Simulation summary

DFT (PBE) gives MgZnSi2N4 (Pc) (+2% (001) biaxial strain) a longest distance from Zn to its first shell of neighbours of 2.114 Å and a strain normal to the (001) plane of -1.356 %. DFT (PBEsol) gives CdZnMo2O8 (P2) (+0.8% (100) biaxial strain) a longest distance from Zn to its first shell of neighbours of 2.368 Å and a strain normal to the (100) plane of -0.806 %. DFT (PBE) predicts that Cd2ZnTe3 (Cm) (+1% uniaxial strain along [001]) has a longest distance from Zn to its first shell of neighbours of 2.745 Å and a mean transverse strain of -0.308 %. DFT (PBEsol) predicts that FeZn3C4 (Immm) (at 4 GPa) has a longest distance from Zn to its first shell of neighbours of 2.812 Å and a change in volume of -2.346 %. DFT (PBE) gives ZnSnPAs (I212121) (-2% (001) biaxial strain) a longest distance from Zn to its first shell of neighbours of 2.477 Å and a strain normal to the (001) plane of 1.867 %. DFT (PBE) gives MgZn2O3 (Cm) (+2% strain applied along the [010] axis) a longest distance from Zn to its first shell of neighbours of 2.025 Å and a mean transverse strain of -0.722 %. DFT (PBEsol) gives ZnGeN2 (P21/c) (+0.75% biaxial strain in the (001) plane) a longest distance from Zn to its first shell of neighbours of 2.074 Å and a strain normal to the (001) plane of -0.535 %. r2SCAN meta-GGA predicts that Cd5ZnSSe5 (Cm) (-1.2% uniaxial strain along [010]) has a longest distance from Zn to its first shell of neighbours of 2.507 Å and a mean transverse strain of 0.412 %.